Q: What does r2SCAN with spin–orbit coupling give for HgP2 in R3m, rhombohedral (remark: The undoped crystal's own electrons and holes change the coefficient by 10 μV/K or more up to 10¹⁸ per cm³ at 600 K and up to 10¹⁹ at 900 K, and the second set's often at heavier doping and lower temperature too. Those values, of which some even have their sign reversed, hang on the gap, and on giving electrons and holes the same relaxation time. r2SCAN usually makes a gap too narrow. HSE06 gives these bands a gap of 0.66 eV)?
A: The intrinsic σ/τ along the a axis at 600 K is 0.085 ×10¹⁸ per Ω m s, the intrinsic σ/τ along the a axis at 900 K is 1.3 ×10¹⁸ per Ω m s, the conductivity-to-relaxation-time ratio (undoped, c direction, 600 K) is 0.031 ×10¹⁸ per Ω m s and the conductivity-to-relaxation-time ratio (undoped, c direction, 900 K) is 0.50 ×10¹⁸ per Ω m s.

Task: estimate the r2SCAN with spin–orbit coupling result for SnTe4Zr in Cmc21, orthorhombic (remark: The undoped crystal's own electrons and holes change the coefficient by 10 μV/K or more up to 10¹⁹ per cm³ at 600 K and up to 10²⁰ at 900 K, and the second set's often at heavier doping and lower temperature too. Those values hang on the gap, and on giving electrons and holes the same relaxation time. r2SCAN usually makes a gap too narrow. HSE06 gives these bands a gap of 0.50 eV).
Answer: conductivity-to-relaxation-time ratio (undoped, c direction, 300 K) 0.0099 ×10¹⁸ per Ω m s, conductivity-to-relaxation-time ratio (undoped, c direction, 600 K) 0.37 ×10¹⁸ per Ω m s and conductivity-to-relaxation-time ratio (undoped, c direction, 900 K) 1.5 ×10¹⁸ per Ω m s